DFT results

* h-MnInO₃ (space group P6₃cm): r2SCAN density ρ 6.29 g cm⁻³, energy relative to competing phases -9 meV per atom, cohesive energy Ec 4.80 eV per atom
* monoclinic Ti₃C (space group C2/m): r2SCAN density ρ 4.45 g cm⁻³, energy relative to competing phases 99 meV per atom, cohesive energy Ec 5.88 eV per atom, DOS at the Fermi level 0.80 per eV per atom
* rhombohedral RhTl₃H₆ (space group R3̄m), non-spin-polarized: r2SCAN density ρ 8.30 g cm⁻³, cohesive energy Ec 2.49 eV per atom
* rhombohedral Ba₂Ir₂S₅ (space group R3̄m): r2SCAN density ρ 6.92 g cm⁻³, energy relative to competing phases 364 meV per atom, cohesive energy Ec 4.68 eV per atom, DOS at the Fermi level 0.28 per eV per atom
* monoclinic FePtTe₃ (space group Pc): r2SCAN density ρ 7.57 g cm⁻³, energy relative to competing phases 114 meV per atom, cohesive energy Ec 3.63 eV per atom
* triclinic HfWO₅ (space group P1̄): r2SCAN+rVV10 density ρ 8.76 g cm⁻³, energy relative to competing phases 29 meV per atom, cohesive energy Ec 7.15 eV per atom
* cubic TiSi₂N₄ (space group Fd3̄m): r2SCAN density ρ 4.14 g cm⁻³, cohesive energy Ec 5.87 eV per atom
* triclinic Cu₄SnO₄ (space group P1): r2SCAN+rVV10 density ρ 7.34 g cm⁻³, energy relative to competing phases 65 meV per atom, cohesive energy Ec 4.43 eV per atom, DOS at the Fermi level 0.10 per eV per atom
* tetragonal Cu₄WO₅ (space group I4̄): r2SCAN density ρ 6.09 g cm⁻³, energy relative to competing phases 99 meV per atom, cohesive energy Ec 4.91 eV per atom
* tetragonal CoAl₂S₄ (space group I4̄): r2SCAN+rVV10 density ρ 2.82 g cm⁻³, cohesive energy Ec 4.57 eV per atom
* Cu3O2(O2) (space group P-1): r2SCAN+U density ρ 5.98 g cm⁻³, energy relative to competing phases 102 meV per atom
* MgIn2SiN4 (space group Pna21): r2SCAN density ρ 5.43 g cm⁻³, energy relative to competing phases 55 meV per atom, cohesive energy Ec 4.47 eV per atom
* orthorhombic SrCaMoO₅ (space group Pna2₁): r2SCAN density ρ 4.73 g cm⁻³, cohesive energy Ec 5.78 eV per atom
* Mn23Be6 (space group R3m): r2SCAN density ρ 5.95 g cm⁻³, energy relative to competing phases 72 meV per atom, cohesive energy Ec 3.35 eV per atom, DOS at the Fermi level 0.38 per eV per atom
* monoclinic Cu₂MgCdO₄ (space group C2/m): r2SCAN density ρ 6.28 g cm⁻³, energy relative to competing phases 79 meV per atom, cohesive energy Ec 4.11 eV per atom
* orthorhombic GaAl₃O₆ (space group Pna2₁): r2SCAN density ρ 4.45 g cm⁻³, energy relative to competing phases 20 meV per atom, cohesive energy Ec 6.05 eV per atom
* Zr2Cr3Si5 (space group C2/c), no spin: r2SCAN density ρ 5.57 g cm⁻³, cohesive energy Ec 4.93 eV per atom, DOS at the Fermi level 0.756 per eV per atom
* TcTe2O6 (space group P4bm): r2SCAN density ρ 5.59 g cm⁻³, energy relative to competing phases 55 meV per atom, cohesive energy Ec 4.31 eV per atom
* scheelite ZrGeO₄: r2SCAN density ρ 6.02 g cm⁻³, energy relative to competing phases -15 meV per atom, cohesive energy Ec 6.29 eV per atom
* tetragonal Ni₄PdPt (space group P4/mmm): r2SCAN density ρ 12.13 g cm⁻³, cohesive energy Ec 4.77 eV per atom, DOS at the Fermi level 1.26 per eV per atom
* tetragonal MnAl₂ (space group I4/mmm): r2SCAN density ρ 4.27 g cm⁻³, cohesive energy Ec 3.69 eV per atom, DOS at the Fermi level 0.367 per eV per atom
* tetragonal InBi (space group P4₂/mnm): r2SCAN+rVV10 density ρ 6.72 g cm⁻³, energy relative to competing phases 75 meV per atom, cohesive energy Ec 2.56 eV per atom, DOS at the Fermi level 0.01 per eV per atom
* AuScGeO5 (space group Pmma): r2SCAN density ρ 5.58 g cm⁻³, energy relative to competing phases 67 meV per atom, cohesive energy Ec 5.08 eV per atom
* hexagonal V₂Ni₃Si (space group P6₃/mmc): r2SCAN density ρ 7.26 g cm⁻³, cohesive energy Ec 5.09 eV per atom, DOS at the Fermi level 0.459 per eV per atom
* tetragonal MgGa₂SiAs₄ (space group I4̄2m): r2SCAN density ρ 4.42 g cm⁻³, energy relative to competing phases 14 meV per atom, cohesive energy Ec 3.37 eV per atom
* Ru6Si (space group P21/m): r2SCAN density ρ 11.32 g cm⁻³, energy relative to competing phases 46 meV per atom, cohesive energy Ec 6.21 eV per atom, DOS at the Fermi level 0.69 per eV per atom
* monoclinic Mg₃MnFe₄Mo₄O₁₆ (space group P2): r2SCAN+U density ρ 5.21 g cm⁻³, energy relative to competing phases 2 meV per atom
* triclinic NiTeSe₅ (space group P1): r2SCAN+rVV10 density ρ 5.30 g cm⁻³, energy relative to competing phases 35 meV per atom, cohesive energy Ec 3.11 eV per atom
* orthorhombic HfMoO₅ (space group Pbcm): r2SCAN+rVV10 density ρ 6.71 g cm⁻³, energy relative to competing phases 107 meV per atom, cohesive energy Ec 6.60 eV per atom
* Sc3Ge (space group P21/m): r2SCAN density ρ 4.00 g cm⁻³, energy relative to competing phases 125 meV per atom, cohesive energy Ec 4.48 eV per atom, DOS at the Fermi level 0.40 per eV per atom
* trigonal Rh₅AuC₄ (space group P3̄m1): r2SCAN density ρ 10.80 g cm⁻³, energy relative to competing phases 584 meV per atom, cohesive energy Ec 5.52 eV per atom, DOS at the Fermi level 0.59 per eV per atom
* Au2Sn2O3 (space group Pm): r2SCAN+rVV10 density ρ 11.12 g cm⁻³, energy relative to competing phases 44 meV per atom, cohesive energy Ec 4.53 eV per atom, DOS at the Fermi level 0.12 per eV per atom